Computed values

In1 Ti1 Zr2 in P4/mmm | TPSS (remark: doubtful: it includes the strain energy of another functional's geometry) | energy of formation: -0.2 eV/atom
Cs1 O1 Rb1 in F-43m | vdW-DF-cx | energy of formation: -1.3 eV/atom